With r2SCAN, we obtain for diffusion of In along the (112̄2)[11̄00] symmetric tilt GB in hcp Ru (remark: this method missed its lab check) an activation energy for diffusion along [11̄00] (including any defect formation energy) of 4.09 eV, an activation energy for diffusion along [112̄3̄] (including any defect formation energy) of 3.66 eV, a minimum activation energy over directions, referenced to bulk diffusion of -1.10 eV and a lowest grain-boundary diffusion activation energy relative to bulk, including the segregation energy of -1.70 eV.
With PBEsol, we obtain for diffusive transport of hydrogen along the Σ3[11̄0](112) symmetric tilt GB in iridium (fcc) (remark: the same calculation in r2SCAN missed its lab check) an activation energy for diffusion along [11̄0] (including any defect formation energy) of 0.07 eV, an activation energy for diffusion along [111̄] (including any defect formation energy) of 0.89 eV, a minimum activation energy over directions, referenced to bulk diffusion of -0.36 eV and a lowest grain-boundary diffusion activation energy relative to bulk, including the segregation energy of -0.99 eV.
Calculations on H diffusion along the coincidence interface of Rh(111) with Ta-terminated WC-type TaN(0001) (16:13 heterointerface supercell, azimuthal angle 13.9°, misfit strain of 1.5% and 1.5% accommodated in TaN) with r2SCAN (remark: this method missed its lab check; an idealized interface) yield an activation energy for diffusion along [1̄01] (including any defect formation energy) of 0.68 eV, an activation energy for diffusion along [12̄1] (including any defect formation energy) of 0.68 eV, a minimum activation energy over directions, referenced to bulk diffusion of 0.30 eV and a lowest grain-boundary diffusion activation energy relative to bulk, including the segregation energy of -0.19 eV.
With PBEsol, we obtain for molybdenum diffusion in the Rh lattice (remark: the same calculation in r2SCAN missed its lab check) an activation energy of diffusion, Ea, with any defect formation energy included of 4.23 eV.
Calculations on W diffusion along the coincidence interface of Mo(001) with TiN(001) (8:9 heterointerface supercell, azimuthal angle 45°, misfit strain of -0.7% and -0.7% accommodated in TiN) with r2SCAN (remark: this method missed its lab check; an idealized interface) yield an activation energy for diffusion along [010] (including any defect formation energy) of 2.47 eV, an activation energy for diffusion along [1̄00] (including any defect formation energy) of 2.47 eV, a minimum activation energy over directions, referenced to bulk diffusion of -2.25 eV and a lowest grain-boundary diffusion activation energy relative to bulk, including the segregation energy of -2.09 eV.
With PBEsol, we obtain for lateral F diffusion within the coincidence-lattice interface of Ir(111) on N-terminated TiN(111) (16:13 heterointerface supercell, azimuthal angle 13.9°, misfit strain of 0.8% and 0.8% accommodated in TiN) (remark: the same calculation in r2SCAN missed its lab check; an idealized interface) an activation energy for diffusion along [1̄01] (including any defect formation energy) of 1.93 eV, an activation energy for diffusion along [12̄1] (including any defect formation energy) of 1.93 eV, a minimum activation energy over directions, referenced to bulk diffusion of -1.34 eV and a lowest grain-boundary diffusion activation energy relative to bulk, including the segregation energy of -4.74 eV.
With RPBE, we obtain for H diffusion along the Σ13 (320)[001] symmetric tilt grain boundary in fcc Cu (remark: the same calculation in r2SCAN missed its lab check) an activation energy for diffusion along [001] (including any defect formation energy) of 0.17 eV, an activation energy for diffusion along [23̄0] (including any defect formation energy) of 0.52 eV, a minimum activation energy over directions, referenced to bulk diffusion of -0.15 eV and a lowest grain-boundary diffusion activation energy relative to bulk, including the segregation energy of -0.34 eV.
With r2SCAN, we obtain for Pt diffusion along the coincidence interface of Rh(111) with O-terminated α-quartz SiO2(0001) (matched at 13:4 surface cells, rotated by 13.9°, SiO2 strained by -1.5% and -1.5%) (remark: this method missed its lab check; an idealized interface) an activation energy for diffusion along [1̄01] (including any defect formation energy) of 2.55 eV, an activation energy for diffusion along [12̄1] (including any defect formation energy) of 2.55 eV, a minimum activation energy over directions, referenced to bulk diffusion of -1.05 eV and a lowest grain-boundary diffusion activation energy relative to bulk, including the segregation energy of -1.19 eV.